Simulation summary

1. clean Ge(100)-p(2×2) with buckled dimers, C atom (bonded to 3 H and Si; one of 6 alike) of intact adsorbed SiMe3(NHSiMe3), areal coverage of 0.78 per square nanometer: HSE06 ΔSCF on r²SCAN+rVV10 geometries (remark: not checked against measurements) core-level C 1s binding-energy shift (relative to C bonded to 3 H and Si in gaseous SiMe3(NHSiMe3)) -0.17 eV
2. Si(OH)2F-OSi(OH)3 (SiO2 cluster model) + H2O at TS1 of aqueous Si-O bond cleavage, 1 further explicit water, in pure water, associative path; at this point: Si-O forms: ωB97M-V/SMD//B3LYP-D4 Si-O WBO (bond to leaving group) 0.71, q_IAO(central Si) 1.97 e, IAO charge on the leaving O -1.02 e, Wiberg bond index of the forming Si–O bond 0.19
3. alpha-quartz SiO2 [P3_221], Hf_Si–Hf_Si complex, charge -1, spin 1/2, about C1 symmetry, nucleus: O with 1 Si at 1.59 Å and 1 Hf at 1.95 Å, 1.95 Å from the atom with the most spin: r²SCAN on HSE06 geometries (remark: in a test radical the isotropic part was over 25% off the all-electron value) ¹⁷O A_iso -20.1 MHz, A_dip(¹⁷O) (A∥ = A_iso + 2A_dip) -2.15 MHz
4. monoclinic HfO2, Ba_Hf–Ti_Hf complex, charge -3, spin 1/2, about C1 symmetry, nucleus: Hf with 7 O at 2.06 to 2.21 Å, 3.2 Å from the atom with the most spin: PBEsol on HSE06 geometries Voronoi spin population of the atom 0.002 electrons
5. CuAu-I ordered InGaAs2 [P-4m2], As on Ga's site, net spin 0 μB at charge +2 and 1 μB at charge +1: DD-r²SCAN (remark: such values missed their lab check) FWHM at 0 K of the luminescence from electron capture by a centre of charge +2 0.13 eV
6. reaction Ru(cymene)(tmm)* + O* → Ru(cyclo[C(C(CH3)2)CHCHC(CH3)CHCH])(tmm)* + OH* on Ru(0001) precovered with 5.0 O per nm², 1.59 nm² cell, cymene: p-cymene, tmm: trimethylenemethane: rev-vdW-DF2 (remark: this method missed its lab check on clean surfaces' barriers; the clean surface's cell may differ in width; the clean surface's value is doubtful) transition-state destabilisation relative to the clean surface, both energies referenced to the gas (positive = less stable) 0.93 eV
7. amorphous InGaO_x (In/Ga = 2/1), In atom (bonded to 6 O; to 7 O without the defect; 3.15 Å from the defect) at interstitial H (charge -1; as a hydroxyl; nearest metals Ga at 2.4 Å, In at 2.6 Å, Ga at 2.8 Å, In at 3.0 Å and In at 3.1 Å): HSE06 on r²SCAN geometries (remark: such values missed their lab check, which had only other elements; a learned potential made the glass; metals trap two of the electrons, and in HSE06 such forms are almost never as stable as charge +1) ¹¹⁵In nuclear quadrupole coupling constant (C_Q) 328 MHz
8. gaseous GeN, name: germanium mononitride: G0W0@ωB97X-D3(BJ)//ωB97X-D3(BJ) (remark: not checked against measurements) binding energy of occupied level 1, counted from the highest, with levels of like energy grouped 9.6 eV, binding energy of occupied level 2, counted from the highest, with levels of like energy grouped 9.8 eV, binding energy of occupied level 3, counted from the highest, with levels of like energy grouped 10.3 eV, binding energy of occupied level 4, counted from the highest, with levels of like energy grouped 11.4 eV, binding energy of occupied level 5, counted from the highest, with levels of like energy grouped 14.6 eV, binding energy of occupied level 6, counted from the highest, with levels of like energy grouped 15.0 eV
9. amorphous InZnO_x (In/Zn = 5/1), In atom (bonded to 5 O at 2.07 to 2.45 Å), no defects, quench #3: r²SCAN with semicore states (remark: such values missed their lab check, which had only other elements; a learned potential made the glass) ¹¹⁵In nuclear quadrupole coupling constant (C_Q) -247 MHz
10. amorphous Si2N2O with 1.7 NH2, 3.4 OH and 3.4 NH per nm², Cl atom (bonded to Al; accepting an H bond from N; one of 3 alike) of intact adsorbed AlCl3, coverage 0.85 per nm²: PBEsol ΔSCF on r²SCAN+rVV10 geometries (remark: not checked against measurements; one small patch, and a learned potential made the glass; the surface is metastable, as it has a lower form; a bond of the surface opens) ΔBE(Cl 2p3/2) vs. Cl bonded to Al in AlCl3(g) -3.15 eV
11. NbC [Fm-3m], vanadium interstitial migration: DFT-r2SCAN Bader charge of V in the lowest-energy configuration 1.10 e, m_V, lowest-energy state 0 Bohr magnetons, defect-induced volume change upon relaxation, lowest-energy state 19.8 Å^3, shortest V-C distance in the lowest-energy state 1.93 Å, shortest V-Nb distance in the lowest-energy state 2.36 Å
12. SiO2 on Si0.75Ge0.25(110) biaxially strained to the Si lattice constant, Si atom (bonded to 1 F at 1.59 Å, 2 O at 1.60 to 1.62 Å and 1 Si at 2.32 Å; bonded to the added F; 1.3 Å into the amorphous SiO2 from the interface) at a Si dangling bond (backed by two O and one Si) with added F (charge 0; 1.7 Å into the amorphous SiO2 from the interface) in a stack: HSE06 ΔSCF (remark: atoms' shifts narrowly missed their lab check; one small model of the interface; the frozen core made Si's shifts 12% too large in test molecules) defect-induced shift in the Si 2p binding energy of the same atom 0.85 eV